| crystal | space group | case | functional | remark | result |
|---|---|---|---|---|---|
| free-standing (010) slab of polar orthorhombic (Pca21) Hf0.5Zr0.5O2 with 6 cation layers | - | c as the polar axis, Hf layers alternating with Zr layers, each surface carrying 1 adsorbed H2O per 27 Å² | r2SCAN+rVV10 | not checked against measurements | percent change in the distance between cation planes 1 and 2 with respect to the bulk (counting inward from each surface and averaging the two) -1.7 %; percent change in the distance between cation planes 2 and 3 with respect to the bulk (counting inward from each surface and averaging the two) 0.1 %; percent change in the distance between cation planes 3 and 4 with respect to the bulk (counting inward from each surface and averaging the two) -0.7 % |
| orthorhombic Hf1 Ru1 Si1 | Ima2 | r2SCAN-relaxed structure, c < a < b | r2SCAN + spin-orbit coupling | - | G/A (ballistic) across (001) 0.145 ×10¹⁵ S/m²; G/A (ballistic) across (100) 0.389 ×10¹⁵ S/m²; G/A (ballistic) across (010) 0.116 ×10¹⁵ S/m²; G/A (ballistic) across (110) 0.343 ×10¹⁵ S/m²; G/A (ballistic) across (101) 0.292 ×10¹⁵ S/m²; G/A (ballistic) across (011) 0.147 ×10¹⁵ S/m² |
| substitutional rhodium on an ruthenium site in a-Ru70Ta30 | - | mean of the per-site values | RPBE on r2SCAN geometries | not checked against measurements; a learned potential made the glass; sites were chosen for an easy hop of the host's atom | solute–vacancy binding energy for an adjacent Ru vacancy (positive = attraction) 0.06 eV; vacancy-mediated migration barrier into an adjacent Ru vacancy 0.30 eV |
| Si at the Σ7 (0001) twist grain boundary in hcp Ru | - | one solute atom per 1.33 nm² | GGA-PBEsol | only its sign in r2SCAN was checked against measurements | solute-induced change in the work of separation per solute atom in the Rice-Wang model, lowest-energy site on either fracture surface (negative = embrittling) -0.55 eV |
| RuCp2 adsorbed on amorphous Si3N4 with 4.3 NH2 and 4.3 NH per nm² | - | adsorbed without dissociation, 0.86/nm² | RPA+rSE@PBEsol//r2SCAN+rVV10 | not checked against measurements; one small patch, and a learned potential made the glass; the surface is metastable, as it has a lower form | adsorption energy (negative if bound) -0.71 eV |
| reaction of SiHF(SiH3)2 with H2O2 in water to give SiHF(SiH3)(OSiH3) and H2O | - | 1 M undissociated species in pure water, implicit solvent only | r2SCAN-D4/SMD//B3LYP-D4 | checked against only a few measurements | ΔrG(25 °C) -515.2 kJ mol⁻¹ |
| S adatom on Mo(110) | - | - | GGA-PBEsol | not checked against measurements | adatom adsorption energy E_ads (gas-phase atom as zero, negative if bound) -6.652 eV |
| a free-standing (100) film of 8 cation layers cut from rock salt (Fm-3m) ZnO | - | bare | PBEsol on r2SCAN+rVV10 geometries | not checked against measurements | surface formation energy (mean of both faces) 0.74 J m-2; excess energy over wurtzite bulk (P63mc) 330.7 meV per cation; energy of the crystal that it was cut from relative to the bulk wurtzite (P63mc) phase 226.5 meV per cation; unsigned vacuum potential jump ΔV_vac between opposite faces 0.00 eV |